First-principles data

## sapphire (Al2O3), Ta_Al defect, neutral charge state, spin magnetic moment 2 μ_B
hybrid DFT (HSE06) results
remark: the force constants are rough
minimum principal value of the onsite force-constant tensor Φ_ii of the tantalum atom: 29.2 eV/Å²
on-site force constant of Ta along the intermediate principal axis: 33.8 eV/Å²
on-site IFC of Ta (stiffest axis): 34.2 eV/Å²

## quartz (SiO2) (space group P3221, trigonal), Hf_Si–Zr_Si, charge -1, spin 1/2, about C1 symmetry, nucleus: O with 1 Si at 1.58 Å and 1 Hf at 1.95 Å, 3.7 Å from the atom with the most spin
DD-PBE0 on HSE06 geometries results
remark: a lower, rearranged state exists
¹⁷O isotropic hyperfine coupling constant: -23.9 MHz
¹⁷O anisotropic hfi parameter (A∥ − a)/2: -2.79 MHz
¹⁷O quadrupole coupling constant: -3.11 MHz
net spin within the atom's Voronoi cell: 0.061 electrons

## beta-Si3N4 (space group P63/m), vanadium (V, which isn't a vacancy) on Si's site, charge -2, spin 3/2, about Cs symmetry
PBEsol on HSE06 geometries results
combined contribution of all nitrogen atoms to the net spin magnetisation: 0.41 electrons
combined contribution of all silicon atoms to the net spin magnetisation: 0.30 electrons
combined contribution of all vanadium atoms to the net spin magnetisation: 2.30 electrons

## hexagonal La2O3 (space group P-3m1, trigonal), Bi_La defect, charge +1, spin 1/2, about C3v symmetry, nucleus: La with 7 O at 2.38 to 2.75 Å, 5.32 Å from the atom with the most spin, mean of 3 alike
DD-PBE0 on HSE06 geometries results
remark: this charge is never the stable one
net spin within the atom's Voronoi cell: 0.002 electrons

## reaction Ru(Me-amd)2* + H* → Ru(Me-amd)* + HMe-amd* on Al/Ru-terminated RuAl(110), HMe-amd: N,N'-dimethylacetamidine, Me-amd: N,N'-dimethylacetamidinate
harmonic transition-state theory on optB88-vdW//rev-vdW-DF2 results
remark: the same calculation in rev-vdW-DF2 missed its lab check on barriers; the saddle is only one stage's, and another may be higher; the barrier may be far too high, as the path may not begin at the reactant's lowest pose; DFT didn't follow the whole path
log10 k_fwd (s⁻¹ per site, unit coverages) at 200 °C: -10.7
log10 k_fwd (s⁻¹ per site, unit coverages) at 300 °C: -6.4
log10 k_fwd (s⁻¹ per site, unit coverages) at 400 °C: -3.4
log10(k_rev/s⁻¹) at 300 °C, per site at unit coverages: -0.9

## the aqueous cleavage of the In-Sb bond of InCl2(H2O)-SbH2 (a cluster model of InSb) by H3PO4, 3 further explicit waters, etchant at 1 mol/L, a path on which the metal first binds the new group
ωB97M-V/C-PCM//B3LYP-D4 results
remark: this method missed its lab check; includes the metal's uptake of water; the metal may hold too few waters
relative free energy of the product complex (PC) at 25 °C, with the sum of the isolated reactants set to zero: 25.6 kJ mol⁻¹

## amorphous InZnO_x (In/Zn = 1/2), O atom (neighbours Zn at 1.90 Å (which has 4 O), Zn at 1.98 Å (4 O), Zn at 2.22 Å (4 O), In at 2.32 Å (6 O)), defect-free, melt-quenched sample 7
r²SCAN ΔSCF results
remark: not checked against measurements; a learned potential made the glass
O 1s core-level shift (CLS) from the mean O binding energy in the pristine film: 0.33 eV

## migration of hafnium in the plane of the coincidence interface between Rh(111) and the Ti-terminated (111) face of TiN, 16:13 surface unit cells, twist angle 13.9°, in-plane strain in TiN of -0.4% and -0.4%
RPBE results
remark: the same calculation in r2SCAN missed its lab check; an idealized interface; metastable, as the host can rebuild around the defect
excess energy of the Hf_Rh–V_Rh defect complex over the most favorable Hf state there: 1.20 eV

## the transition state of the gas-phase ligand exchange IrCl(CO)3 + SiH2Cl2 → IrH(CO)3 + SiHCl3, singlet path, step 1 of 2
ωB97X-D3(BJ) results
r(Si–Cl) for the bond made in the reaction: 3.43 angstrom
bond order (Mayer) of the Si–Cl bond formed on going from reactants to products: 0.04

## Ge–Ge bond-breaking reaction between HF2⁻ and Ge(SiH3)2(OH)-GeH3, a cluster model for SiGe, in water, 3 additional explicit water molecules, 1 M etchant, direct pathway without adduct formation
LC-ωPBE-D3(BJ)/SMD//B3LYP-D4 results
remark: this method missed its lab check; the change with temperature is unreliable; ωB97M-V's barriers for Ge and SiGe are far above those from measured etch rates
log10 of the per-bond transition state theory rate in s⁻¹ at 80 °C in 1 M etchant: -10.5

## amorphous Sc2O3 network, one Ne atom, lowest-energy site in one cell, centered 2.06 Å from the nearest atom of the pristine glass, shortest contact Ne–O 2.33 Å
PBE0-D3(BJ) on r²SCAN+rVV10 geometries results
remark: not checked against measurements; a learned potential made the glass
E(host + dissolved gas) − E(host) − E(free gas): 1.19 eV

## Mg/Zr co-substituted wurtzite GaN with cation-site fractions of 8.33% Mg and 8.33% Zr, (0001) film, in-plane biaxial strain -2%, a single quasi-random Ga40Mg4Zr4N48 configuration, best (lowest) unconstrained path found for reversing P in 48 f.u.
r²SCAN+rVV10 results
volume per cation at the transition state: 23.44 Å^3
c/a at the transition state: 1.703
calculated bandgap (at the transition state): 2.30 eV

## aqueous cleavage of the Si-O bond of SiF3-OAl(OH)3⁻ (a cluster model of a silicate of Al) by water (helped by H3PO4), associative attack at 1 molar etchant, with 3 more water molecules included explicitly
ωB97M-V/C-PCM//B3LYP-D4 results
remark: this method missed its lab check; the change with temperature is unreliable; the vibrations don't confirm a saddle; the metal has fewer neighbors than in many solids, so may react far more easily than its film; the metal may hold too few waters; forms with a further bridge, which can be much lower, were left out
log10 of the per-bond transition state theory rate in s⁻¹ at 80 °C in 1 M etchant: 4.6
log10 of the per-bond transition state theory rate in s⁻¹ at 160 °C in 1 M etchant: 3.6

## beta-Ga2O3 (space group C2/m, monoclinic), Ge_Ga–Ti_Ga, charge +1, spin 1/2, on the Ga site with 4 O at a mean 1.84 Å and the Ga site with 6 O at a mean 2.00 Å, about C1 symmetry, nucleus: Ga with 4 O at 1.83 to 1.87 Å, 3.43 Å from the atom with the most spin
PBEsol on HSE06 geometries results
remark: rough, as it's sensitive to the k-mesh; the isotropic part lacks core polarization
isotropic hyperfine parameter a(⁶⁹Ga): 1.03 MHz
b(⁶⁹Ga) (axial hf term, A∥ = a + 2b): 0.45 MHz

## an adlayer of CH3CH(CH2)CH3 on Al/Cu-terminated η2-CuAl(001) (axes b < c < a), 1.23 nm² cell
rev-vdW-DF2 results
remark: not checked against measurements
E_f per adsorbate at 0.8 nm⁻² (average, referenced to CH4(g) and H2(g)): 1.69 eV
E_f per adsorbate at 1.6 nm⁻² (average, referenced to CH4(g) and H2(g)): 1.69 eV
E_f per adsorbate at 2.4 nm⁻² (average, referenced to CH4(g) and H2(g)): 1.72 eV
E_f per adsorbate at 3.2 nm⁻² (average, referenced to CH4(g) and H2(g)): 1.74 eV
E_f per adsorbate at 4.1 nm⁻² (average, referenced to CH4(g) and H2(g)): 1.85 eV
E_f per adsorbate at 4.9 nm⁻² (average, referenced to CH4(g) and H2(g)): 2.13 eV

## o-HfO2 (space group Pca21, orthorhombic), N_O–N_O, charge -1, spin 1/2, on the O site with 3 Hf at a mean 2.10 Å and the O site with 4 Hf at a mean 2.18 Å, about C1 symmetry, nucleus: O with 3 Hf at 2.05 to 2.13 Å, 2.81 Å from the atom with the most spin
PBEsol on HSE06 geometries results
remark: this charge is never the stable one; the electron may be partly the host's own
¹⁷O isotropic hyperfine coupling constant: -8.03 MHz
¹⁷O anisotropic hfi parameter (A∥ − a)/2: -4.58 MHz
¹⁷O quadrupole coupling constant: 1.70 MHz
net spin within the atom's Voronoi cell: 0.027 electrons

## zircon-type HfSiO4, Ti_Hf defect, charge +1, spin 1/2, about C1 symmetry, nucleus: Si with 4 O at 1.61 to 1.67 Å, 1.67 Å from the atom with the most spin
PBEsol on HSE06 geometries results
remark: the isotropic part lacks core polarization
Fermi-contact hyperfine coupling a for silicon-29: 16.9 MHz
b(²⁹Si) (A∥ = a + 2b): -0.56 MHz

## first intermediate in the aqueous cleavage of the Si-N bond of Si(CH3)2(NH2)-NHSiH3 (a cluster model of SiCN) by HF with H3PO4, 3 further explicit waters, etchant at 1 mol/L, its parts already together, associative path; at this point: adduct
B3LYP-D4/C-PCM results
length of the Si–N bond to the leaving group: 1.766 angstrom
Si–F bond distance (new bond): 1.785 angstrom
angle of the new bond relative to the bond to the leaving group: 90 degrees

## In-Ga-Zn oxide (amorphous, 1:3:6 metal atomic ratio), O atom (neighbours Zn at 1.90 Å (which has 4 O), Zn at 1.93 Å (4 O), Zn at 2.06 Å (4 O), Ga at 2.06 Å (5 O); 3.17 Å from the defect) at interstitial H (charge -1; as H on metal; nearest metals Zn at 1.7 Å, Zn at 1.9 Å, Zn at 2.0 Å, Zn at 3.1 Å and Zn at 3.4 Å)
LAK ΔSCF on r²SCAN geometries results
remark: not checked against measurements; a learned potential made the glass; usually not the lowest form at this charge; includes a lasting rearrangement of the glass; without the cell's charged background, about 0.2 eV higher per unit of positive charge
O 1s core-level shift (CLS) from the mean O binding energy in the pristine film: -0.26 eV

## clean GaN(10-10) with its in-plane lattice constants changed by +1.5%, reaction Ga(CH3)3(g) → Ga(CH3)2* + CH3* (dissociative adsorption; Ga(CH3)2 goes to the N atom and CH3 to the Ga atom) at two bonded surface atoms (bare Ga and bare N), 1.35 nm² surface cell
r²SCAN+rVV10 results
ZPE contribution to the adsorption energy of the precursor state before reaction: 0.03 eV
change in the product's energy relative to the separated reactants on including ZPE: 0.07 eV

## decomposition of surface-bound CHC to surface-bound C2 and H on Ru(0001) with 11.8 coadsorbed F atoms per nm², surface cell area 1.02 nm²
harmonic transition-state theory on optB88-vdW//rev-vdW-DF2 results
remark: the same calculation in rev-vdW-DF2 missed its lab check on clean surfaces' barriers; the layer rearranges into a higher form than its reference, and a lower one may exist
log10(k_rev/s⁻¹) at 300 °C, per site at unit coverages: 8.3

## amorphous GaZnO_x (Ga/Zn = 5/1), O atom (bonded to 2 Ga and 1 Zn; 2.59 Å from the defect) at interstitial H (charge -1; as H on metal; nearest metals Ga at 1.6 Å, Ga at 2.3 Å, Ga at 2.8 Å, Ga at 2.9 Å and Zn at 3.0 Å)
DFT (r2SCAN) results
remark: such values missed their lab check; a learned potential made the glass; usually not the lowest form at this charge
nuclear quadrupole coupling constant C_Q of ¹⁷O: 5.30 MHz
electric field gradient asymmetry parameter: 0.47

## reaction SiIOCH(CH2N(CH3)2)(CH3)* ⟶ SiOCH(CH2N(CH3)2)(CH3)* + I* on a NiSi(010) slab terminated by Ni and Si (cell axes ordered b < a < c)
harmonic transition-state theory on rev-vdW-DF2 results
remark: this method missed its lab check on barriers
log10 of the rate constant of the forward reaction in s⁻¹ at 200 °C: 10.2
log10 of the rate constant of the forward reaction in s⁻¹ at 300 °C: 10.7
log10 of the rate constant of the forward reaction in s⁻¹ at 400 °C: 11.0
log10(k_rev/s⁻¹) at 300 °C, per site at unit coverages: 8.7

## one Re atom on free-standing pristine monolayer 1T-PtS2
r²SCAN+rVV10 results
remark: not checked against measurements; assumes that the spin changes freely; at its deepest site the atom has taken the place of one Pt, which it pushed off
E_b for penetration through the sheet, from the most stable site: 1.74 eV